Computed values

TiHfMgO₅ (Amm2), uniaxial strain ∥ [001]: -1.2% by DFT (PBEsol) → hole mass (harmonic mean over directions) 2.901 m_e, energy relative to the unstrained cell 1.194 meV/atom, uniaxial stress, positive in tension -2.414 GPa
HfKCsF₆ (P3m1), +2.4% (0001) biaxial strain by DFT (PBEsol) → energy relative to the unstrained cell 1.968 meV/atom, mean in-plane stress, positive in tension 1.055 GPa
Pd5SiSn (R3m) by DFT (PBE) → density of states within about 0.2 eV of the Fermi level 0.500 states/eV per atom
SnAlCr₂Ti₄ (R-3m) by DFT (PBE) → density of states within about 0.2 eV of the Fermi level 0.527 states/eV per atom
MoW₂HfN₄ (P-3m1) by PET-MAD-S 1.6 (machine-learned potential) → bulk modulus 312 GPa
Al₄ZnMgO₈ (F-43m) by HSEsol → calculated smallest direct gap 6.222 eV
Cu₂Ni₃Co₃ (Pmm2), +1% (100) biaxial strain by EAM (force field) → energy relative to the unstrained cell 2.136 meV/atom, mean in-plane stress, positive in tension 2.954 GPa
ZnCdTe₂ (R3m), uniaxial strain ∥ [11-20]: -1% by DFT (PBE) → hole mass (harmonic mean over directions) 0.154 m_e, energy relative to the unstrained cell 0.539 meV/atom, uniaxial stress, positive in tension -0.462 GPa
LaAsO₃ (P2₁/m) by DFT (PBE) → lowest optical phonon at the zone centre (negative if imaginary) 21.56 cm⁻¹
Ti2V2Mn2FeCo (P4mm), +1% uniaxial strain along [001] by SevenNet-0 (machine-learned potential) → volume 12 Å³ per atom
WSnO₅ (Pm) by PET-OMat-S (machine-learned potential) → volume 14 Å³ per atom
SnSi₃C₂Ge₂ (Cmm2), at 2.5 GPa by SCAN → density of states within about 0.2 eV of the Fermi level 0.191 states/eV per atom
CoSbS (P2₁3) by DFT (PBE) → calculated band gap 0.5 eV [expt.: CoSbS (phase not stated): band gap = 0.69 eV (from high-temperature resistivity, resistivity Arrhenius fit)]
VZrSe₄ (Pc), +0.8% (001) biaxial strain by SevenNet-l3i5 (machine-learned potential) (remark: doubtful: it relaxed to a cell whose proportions differ from the given one's by over 8%) → volume 21 Å³ per atom
AlFeBi₂O₆ (R3) by HSEsol (remark: not the ground state) → calculated band gap 3.2 eV
W2Mo3 (C2/m) by DFT (r2SCAN) → density of states within about 0.2 eV of the Fermi level 0.510 states/eV per atom
SnGeTe₂ (Pmn2₁), (010) biaxial strain, ε∥ = +1.6%, ε⊥ = 0 by rVV10 → energy relative to the unstrained cell 3.666 meV/atom, mean in-plane stress, positive in tension 1.109 GPa
Hg₂Sb₂Te₅ (P3m1), P3m1 ordering, 29% unlike pairs by DFT (PBEsol) → energy of formation -0.1 eV per atom
LiHg3 (P63/mmc), +1.2% biaxial strain in the (0001) plane by DFT (PBEsol) (remark: doubtful) → energy relative to the unstrained cell 0.750 meV/atom
β-Sn₃N₄ by PET-OMAD-S (machine-learned potential) → energy relative to the P31c structure -1.83 meV/atom
W₃S₄Se₂, freestanding sheet by HSE06@PBE (remark: doubtful) → electron affinity 3.2 eV
ZnMgGe₂O₆ (R3), ε = +1.6% along [0001], all other strain components zero by DFT (PBEsol) → mean distance to the nearest neighbour 1.916 Å, shortest distance from Zn to its first shell of neighbours 1.996 Å, longest distance from Zn to its first shell of neighbours 1.996 Å
InPdAu₂ (P4/mmm), -3% (001) biaxial strain by DFT (PBEsol) → density of states within about 0.2 eV of the Fermi level 0.415 states/eV per atom, mean Fermi velocity 7.206 10⁵ m/s, energy relative to the unstrained cell 7.173 meV/atom, mean in-plane stress, positive in tension -2.860 GPa
AlP (P6₃/mmc) by optB88-vdW → volume 26 Å³ per atom